First-principles data

LAK on r2SCAN geometries predicts that a Ga atom (with a share of the trapped electrons; neighbours O at 1.84, 1.84 and 1.86 Å; nearest metal In at 2.57 Å; 3.54 Å from the defect) at interstitial H (charge -1; as a hydroxyl; nearest metals Zn at 2.6 Å, Zn at 2.7 Å, Zn at 2.8 Å, In at 2.9 Å and In at 3.3 Å) in non-crystalline InGaZnO4 formed by cooling at 270 kelvin per picosecond (remark: such values missed their lab check; a learned potential made the glass; metals trap two of the electrons, and in HSE06 such forms are almost never as stable as charge +1; includes a lasting rearrangement of the glass) has a ⁷¹Ga quadrupole coupling constant (C_Q) of 10.2 MHz and an EFG asymmetry parameter η of 0.32.